Within HSE06, Fe3Co3Pd2 in Fmmm is found to have an electronic density of states near the Fermi level (within about 0.2 eV) of 0.390 states/eV per atom, a spin polarization P close to the Fermi level of -43.15 % and a maximum site-projected spin moment of 3.335 μ_B.
Al₄AuGdGe₂ in R3̄m was studied in PBEsol+U, where its electronic density of states near the Fermi level (within about 0.2 eV) equals 0.211 states/eV per atom, its spin polarization P close to the Fermi level equals 8.00 % and its maximum site-projected spin moment equals 6.935 μ_B.
Within PBEsol, Cu8Ge in I4/mmm (+1% biaxial strain in the (001) plane, other dimensions held) is found to have an electronic density of states near the Fermi level (within about 0.2 eV) of 0.299 states/eV per atom, an E_strained − E_unstrained of 2.247 meV per atom and a mean biaxial stress (tension positive) of 3.146 GPa.
Ta7Pd in Pm-3 was studied in PBEsol, where its electronic density of states near the Fermi level (within about 0.2 eV) equals 1.150 states/eV per atom, its G_VRH equals 81.38 GPa, its E_Hill equals 216.9 GPa, its second-order elastic constant C11 equals 360.1 GPa, its second-order elastic constant C12 equals 143.6 GPa and its second-order elastic constant C44 equals 67.13 GPa.
LaPtGe2Si in I4mm was studied in PBEsol, where its electronic density of states near the Fermi level (within about 0.2 eV) equals 0.274 states/eV per atom.
Co₅Cu₃ in R3̄m was studied in MVS, where its electronic density of states near the Fermi level (within about 0.2 eV) equals 0.919 states/eV per atom, its spin polarization P close to the Fermi level equals -69.68 % and its maximum site-projected spin moment equals 1.895 μ_B.
PtSiTa in P6̄2m was studied in BLYP, where its electronic density of states near the Fermi level (within about 0.2 eV) equals 0.617 states/eV per atom.
Within r²SCAN+D3(BJ), Se₄Sn₂Te₂V in P3m1 is found to have an electronic density of states near the Fermi level (within about 0.2 eV) of 0.453 states/eV per atom.
Within WC, C₂LiNiO₆ in R3̄ is found to have an electronic density of states near the Fermi level (within about 0.2 eV) of 0.438 states/eV per atom, a spin polarization P close to the Fermi level of 100 % and a maximum site-projected spin moment of 0.911 μ_B.
Mo₃W₅ in P4/mmm was studied in HSE06 (remark: doubtful), where its electronic density of states near the Fermi level (within about 0.2 eV) equals 0.383 states/eV per atom.
Within LDA, BaPd₂Sb₂ in I4/mmm (+2.4% uniaxial strain parallel to [100]) is found to have an electronic density of states near the Fermi level (within about 0.2 eV) of 0.400 states/eV per atom, an E_strained − E_unstrained of 4.397 meV per atom and a uniaxial stress (tension positive) of 2.439 GPa.
Within HSE06, Al₃Fe₄Mn in P4/mmm (+2% uniaxial strain parallel to [001]) (remark: doubtful: the cell isn't fully relaxed) is found to have an electronic density of states near the Fermi level (within about 0.2 eV) of 0.331 states/eV per atom, a spin polarization P close to the Fermi level of -42.68 %, a maximum site-projected spin moment of 4.014 μ_B, an E_strained − E_unstrained of 86.09 meV per atom and a uniaxial stress (tension positive) of 4.719 GPa.
GeMn₂Sn in P4/mmm was studied in r2SCAN (remark: not the ground state), where its electronic density of states near the Fermi level (within about 0.2 eV) equals 0.663 states/eV per atom, its mean carrier speed at the Fermi energy equals 3.808 10⁵ m/s, its spin polarization P close to the Fermi level equals -39.65 % and its maximum site-projected spin moment equals 2.783 μ_B.
Within WC, IrLa₃Ni₂Pb₃ in P6̄2m (ε_biax = -2.25% in the (0001) plane) is found to have an electronic density of states near the Fermi level (within about 0.2 eV) of 0.533 states/eV per atom.
Within r²SCAN+rVV10, FePt₃ in R3̄m (using the MoPt₃ cell parameters) is found to have an electronic density of states near the Fermi level (within about 0.2 eV) of 0.845 states/eV per atom, a mean carrier speed at the Fermi energy of 4.873 10⁵ m/s, a spin polarization P close to the Fermi level of -21.61 % and a maximum site-projected spin moment of 3.324 μ_B. In the lab, unstrained FePt3 (Cu3Au type, Pm-3m) shows an ordered moment of 3.3 μB (for Fe, 0 K, saturation moment).
AlNi₆Te₂ in I4mm (ε = +3% along [001], all other strain components zero) was studied in PBEsol, where its electronic density of states near the Fermi level (within about 0.2 eV) equals 0.619 states/eV per atom, its E_strained − E_unstrained equals 5.951 meV per atom and its uniaxial stress (tension positive) equals 4.595 GPa.
Within TM, CPbY₃ in Pm3̄m (ε_biax = -1.6% in the (110) plane) is found to have an electronic density of states near the Fermi level (within about 0.2 eV) of 0.451 states/eV per atom, an E_strained − E_unstrained of 7.454 meV per atom and a mean biaxial stress (tension positive) of -3.218 GPa.
Within optB86b-vdW, MnRh2In in P4/mmm is found to have an electronic density of states near the Fermi level (within about 0.2 eV) of 0.657 states/eV per atom, a mean carrier speed at the Fermi energy of 2.415 10⁵ m/s, a spin polarization P close to the Fermi level of 70.18 % and a maximum site-projected spin moment of 3.518 μ_B.
Within PBEsol, PdPt₄ in C2/m is found to have an electronic density of states near the Fermi level (within about 0.2 eV) of 1.797 states/eV per atom.
Pd5AuBi4 in Immm (+0.75% shear strain between [010] and [001]) was studied in AM05, where its electronic density of states near the Fermi level (within about 0.2 eV) equals 0.458 states/eV per atom.
BaEuIrZn₆ in P3m1 was studied in r2SCAN, where its electronic density of states near the Fermi level (within about 0.2 eV) equals 0.543 states/eV per atom, its spin polarization P close to the Fermi level equals 19.66 % and its maximum site-projected spin moment equals 6.883 μ_B.
AsC₂SnTa₄ in P6̄m2 was studied in AM05, where its electronic density of states near the Fermi level (within about 0.2 eV) equals 0.397 states/eV per atom.
Within r2SCAN, HfZr₇ in Immm ((100) biaxial strain, ε∥ = +2.4%, ε⊥ = 0) is found to have an electronic density of states near the Fermi level (within about 0.2 eV) of 0.996 states/eV per atom, an E_strained − E_unstrained of 18.75 meV per atom and a mean biaxial stress (tension positive) of 5.252 GPa.
Within r²SCAN+rVV10, Se₆Ti₂V in C2/m (using the Mo₂VSe₆ cell parameters) (remark: doubtful: a missing or small moment may come from starting with too little spin, or none) is found to have an electronic density of states near the Fermi level (within about 0.2 eV) of 0.570 states/eV per atom.